Simulation summary

wurtzite ZnO, aluminum atom occupying a zinc lattice site, charge state +1, C_3v symmetry; HSE06 at r2SCAN's lattice; mean distance from Al to 4 O neighbours (for the defect's Al) 1.789 Å
HfSiO4 in I41/amd, titanium atom occupying a hafnium lattice site next to an aluminum atom occupying a silicon lattice site, defect charge -1, Cs point symmetry; DFT (r2SCAN); mean distance from Al to 4 O neighbours (for the defect's Al) 1.734 Å; net spin moment 0 μB